crystal  space group  system  method  remark  result
Al(CH3)BrCl···BBr2CH3 product complex formed by gas-phase ligand exchange between Al(CH3)2Cl and BBr3  -  spin singlet  PBE0-D3(BJ)//ωB97X-D3(BJ)  not checked against measurements  relative enthalpy ΔH at 298 K (isolated reactants taken as zero) -157.8 kJ/mol
InP (indium phosphide)  -  Mg_In–O_P complex, net charge 0 e  r2SCAN  -  Bader partial charge q on one indium atom lying 2.8 Å from the defect center 0.95 e; average Bader charge of 2 In atoms 2.9 Å from the defect center 0.95 e; average Bader charge of 3 P atoms 3.2 Å from the defect center -1.03 e; average Bader charge of 5 P atoms 4.2 Å from the defect center -0.83 e; average Bader charge of 2 In atoms 4.4 Å from the defect center 0.81 e; average Bader charge of 3 P atoms 5.0 Å from the defect center -0.83 e
additional tantalum atom in the amorphous Ni50Ta50 matrix  -  relaxed from the largest voids, site-averaged  PBEsol on r²SCAN geometries  the same calculation in r2SCAN missed its lab check; a learned potential made the glass; some hops don't start from their lowest state; single hops understate the barrier to diffusion  min Em (single hop) 1.13 eV
wurtzite GaN (0001) slab model (space group P63mc, 6 cation layers, no substrate)  -  2 H⁺ on the negative surface balanced by as many OH⁻ on the positive surface, adsorbed in a 35 Å² (2×2) cell  r²SCAN+rVV10  not checked against measurements; unsure, as the film's gap is nearly or fully closed in r2SCAN+rVV10; rough  triplet energy relative to the singlet 1.8 eV
WSe2 (tungsten selenide)  -  Se knock-on, 2H structure, 3-fold W coordination, 150 atoms per simulation cell, 0 K, r2SCAN+rVV10 lattice, initial velocity ≈3° from [000-1] and 128° from one of the atom's outgoing bond vectors, along a line missing the W 4.9 Å ahead by 0.2 Å  r²SCAN molecular dynamics  not checked against measurements  stored energy E_stored of the relaxed displacement damage from a primary knock-on atom of 51.4 eV 9.10 eV
alpha-Al2O3  -  Hf_Al–Hf_Al complex, lowest-energy configuration for each charge state  HSE06  the supercell may bias an open shell's anisotropy; not checked against measurements  slope of defect formation energy vs. (001) biaxial tensile strain, charge state -1, Fermi level at VBM -670 meV/%; rate of change of the formation energy with uniaxial-stress tensile strain along [100], q = -1, Fermi energy at the valence band edge, lowest value over orientations -271 meV/%; max ∂E_form/∂ε for [100] uniaxial stress, tension positive, maximum taken over orientations, charge state q = -1, εF = VBM -215 meV/%
*Al(CH3)2ClF → *Al(CH3)2F + *Cl on the Al/Ru-terminated RuAl(110) facet  -  -  RPBE//rev-vdW-DF2  an adsorbate has partly split  activation energy (Ea) relative to the adsorbed reactant state 0.00 eV
ordered AlSb0.75As0.25  P-43m  Re_Al, atomically ordered alloy  HSE06  -  highest stable charge state 1 e; lowest stable charge state q -1 e
amorphous La2Hf2O7  -  reaction La-O + NH3 → La-NH2 + H-O of one molecule with one La-O bond, at one 2.55 Å bond picked as typical, with the attacked La bonded to 8 O, and the leaving O to 1 Hf and 3 La at angles of 101°, 111° and 115° to the bond, with the molecule beside it, before it reacts  r²SCAN+rVV10  a learned potential made the glass; other bonds change too  r(La_attacked–O_leaving) 2.52 Å; distance of the molecule's nitrogen atom from the attacked lanthanum atom 2.96 Å; N(molecule)–H(transferred) distance 1.06 Å; distance of the transferred hydrogen atom from the leaving oxygen atom 1.73 Å
β-Ga2O3  -  Re_Ga, charge +1, spin 3/2, on the Ga site with 6 O at a mean 2.00 Å, about Cs symmetry, nucleus: Re with 6 O at 2.00 to 2.06 Å, part of the defect and with the most spin  HSE06  -  Voronoi atomic spin population ρ 2.314 electrons; s-projected spin magnetization within the atom's PAW sphere 0.026 electrons; p-projected spin magnetization within the atom's PAW sphere 0.021 electrons; integrated d spin density inside the atomic PAW sphere 2.371 electrons
indium gallium oxide (amorphous, 1 In per 1 Ga)  -  O atom (bonded to 2 In and 1 Ga; to 2 In and 2 Ga without the defect; 1.68 Å from the defect) at interstitial H (charge +1; as a hydroxyl; nearest metals Ga at 2.5 Å, In at 2.7 Å, In at 2.7 Å, Ga at 2.8 Å and In at 3.1 Å)  r2SCAN  not checked against measurements; a learned potential made the glass; without the cell's charged background, about 0.2 eV higher per unit of positive charge; with the core hole its sign may differ  initial-state contribution to the O 1s binding energy shift from the average over O atoms in the defect-free film -0.36 eV; initial-state contribution to the O 1s binding energy shift, referenced to the same atom with no defect present 0.04 eV
gaseous MoF3Cl2  -  name: dichlorotrifluoromolybdenum  G0W0@ωB97X-D3(BJ)//ωB97X-D3(BJ)  not checked against measurements  negative of the energy of occupied level 19 relative to vacuum, counted from the highest, degenerate levels grouped 25.2 eV; negative of the energy of occupied level 20 relative to vacuum, counted from the highest, degenerate levels grouped 26.0 eV; negative of the energy of occupied level 21 relative to vacuum, counted from the highest, degenerate levels grouped 35.8 eV; negative of the energy of occupied level 22 relative to vacuum, counted from the highest, degenerate levels grouped 37.3 eV
decomposition of adsorbed Zn(C2H5)2 to adsorbed Zn(C2H5) and adsorbed C2H5 on Ru(0001) with 15.7 preadsorbed Zn atoms per nm²  -  slab area 1.02 × 10⁻¹⁴ cm² per cell  rev-vdW-DF2  -  Zn-C bond length in the transition state (breaking bond) 2.32 Å; ν‡ (magnitude of the imaginary frequency, fixed slab) 40 cm⁻¹; q_Bader(ads) at the TS -0.18 e; ZPE correction to Ea,fwd -0.01 eV
AlOF in amorphous form  -  ligand transfer F* + In(CH3)3 → CH3* + InF(CH3)2, which hands CH3 to a top Al atom (originally bonded to 4 F and 2 O), periodic surface cell, 1.39 nm² in area  rev-vdW-DF2//r²SCAN+rVV10  not checked against measurements; one site of one small amorphous model; the starting site has a lower form  relative energy of the most stable bound configuration found, referenced to the separated reactants -1.84 eV; ΔE from the most strongly bound state found to the isolated products 2.79 eV
quartz (SiO2)  P3221  Mg_Si–V_O complex, total spin moment of 1 μB in the +1 charge state and 0 μB in the 0 charge state  HSE06  -  mass-weighted structural difference ΔQ = (Σ mi ΔR_i²)^½ between charge states +1 and 0 2.49 amu^½ Å; peak atomic displacement for the +1/0 charge-state pair 0.25 Å
aqueous reaction HOCl + H14Si9 (SMILES [SiH2]1[SiH]2[SiH2][SiH]3[SiH2][SiH]1[SiH2][SiH]3[SiH2]2) → HCl + H14OSi9 (SMILES O[Si]12[SiH2][SiH]3[SiH2][SiH]([SiH2][SiH]1[SiH2]3)[SiH2]2)  -  undissociated solutes at 1 mol L⁻¹ in pure water, no explicit solvent molecules  LC-ωPBE-D3(BJ)/SMD//B3LYP-D4  checked against only a few measurements  ΔrG(25 °C) -314.3 kJ/mol